Simulation summary

When CdIn$_4$P$_4$Se (space group R3m) is calculated with SevenNet-0 (machine-learned potential) (remark: without LO-TO splitting), the maximum zone-center phonon frequency (no LO-TO splitting) is 318 cm^-1.

When Cd$_4$Zn$_3$S$_5$Te$_2$ (space group R3m) ((0001) in-plane biaxial strain of +1%) is calculated with PET-OMat-S+D3(BJ) (machine-learned potential) (remark: without LO-TO splitting), the maximum zone-center phonon frequency (no LO-TO splitting) is 319 cm^-1.

When BaCaIr$_2$Ge$_6$ (space group Amm2) is calculated with MACE-MPA-0 (machine-learned potential) (remark: without LO-TO splitting), the maximum zone-center phonon frequency (no LO-TO splitting) is 233 cm^-1.

We ran PET-OMat-S (machine-learned potential) on Tl$_2$HgSiSe$_4$ (space group I$\bar{4}$2m) ((100) in-plane biaxial strain of +3%) (remark: without LO-TO splitting) and found that its maximum zone-center phonon frequency (no LO-TO splitting) is 379 cm^-1.

We ran PBEsol on In$_6$AsP$_3$Sb$_2$ (space group P1) (remark: without LO-TO splitting) and found that its maximum zone-center phonon frequency (no LO-TO splitting) is 311 cm^-1.

We ran r²SCAN on ZnAlGaSe$_3$Te (space group P1) (remark: without LO-TO splitting) and found that its maximum zone-center phonon frequency (no LO-TO splitting) is 356 cm^-1.

We ran PET-OMat-S (machine-learned potential) on ZrZnSn$_2$ (space group P4/mmm) (constrained to the ZrZnAl$_2$ lattice) (remark: without LO-TO splitting) and found that its maximum zone-center phonon frequency (no LO-TO splitting) is 268 cm^-1.

When AgCuAl$_2$ (space group I$\bar{4}$m2) is calculated with PBEsol (remark: without LO-TO splitting), the maximum zone-center phonon frequency (no LO-TO splitting) is 318 cm^-1.

We ran MACE-MPA-0 (machine-learned potential) on CSi$_5$ (space group C2/m) (remark: doubtful: it relaxed to a cell whose proportions differ from the given one's by over 8%; without LO-TO splitting) and found that its maximum zone-center phonon frequency (no LO-TO splitting) is 605 cm^-1.

When MgAl$_2$TiO$_6$ (space group R$\bar{3}$) is calculated with rigid-ion Morse (force field) (remark: without LO-TO splitting), the maximum zone-center phonon frequency (no LO-TO splitting) is 825 cm^-1.

We ran MACE-MPA-0 (machine-learned potential) on MgScSi$_2$ (space group P4/mmm) (remark: without LO-TO splitting) and found that its maximum zone-center phonon frequency (no LO-TO splitting) is 283 cm^-1.

When barium triselenide (space group C2/m) is calculated with LDA (remark: without LO-TO splitting), the maximum zone-center phonon frequency (no LO-TO splitting) is 171 cm^-1.